Simulation summary

According to r²SCAN, AlIn5Sb6 (space group Pm, monoclinic) has a theoretical band gap of 0.3 eV.